Computed values

r2SCAN meta-GGA predicts that ordered Ge$_{0.75}$Si$_{0.25}$O$_2$ (No. 14) has a net magnetic moment of 0.00 μB per atom.
r2SCAN meta-GGA gives ZrTaRu2 (Fm-3m) (remark: the magnetic order is undecided) a net magnetic moment of 0.08 μB per atom.